* HfNdSbO$_{6}$ (P312, #149): HSE (remark: 4f moments left out) net spin moment 0.00 Bohr magnetons per atom
* Sc$_{5}$Se$_{4}$S (I4/m, #87): r2SCAN+rVV10 average volume per atom 19.7 Å3/atom
* NiGe$_{2}$ (nickel digermanide) (I4/mcm, #140): r²SCAN formation energy from the elements 0.01 eV per atom
* GaHf3N2 (P63/mmc), (10-10) surface: r2SCAN+rVV10 vacuum work function 3.39 eV
* Al35NbN36 (P3m1): r²SCAN (remark: the magnetic order is undecided) net spin moment 0.03 Bohr magnetons per atom
* AlYC (Cmcm, #63): r2SCAN+D4 bulk elastic modulus 109 GPa
* In$_{2}$Se$_{5}$ (C2, #5): r2SCAN+rVV10 rigidity modulus 9 GPa, Young's modulus 23 GPa
* CuNi$_{4}$La (P$\bar{6}$m2, #187): r²SCAN average volume per atom 14.2 Å3/atom
* ScZrSb (I4/mmm), (112) surface: r²SCAN vacuum work function 3.71 eV
* AlBiSe$_{3}$ (P2$_{1}$/c, #14): HSE06+D3 average volume per atom 26.1 Å3/atom
* BaC$_{4}$O$_{4}$ (barium squarate) (I4/mcm, #140), (100) surface plane: r2SCAN+rVV10 depth of the conduction band minimum below the vacuum level in semilocal DFT 2.48 eV, ionisation energy I at the semilocal level 5.51 eV
* CsSH (cesium hydrosulfide) (P2$_{1}$/m, #11): HSE calculated E$_{gap}$ 4.31 eV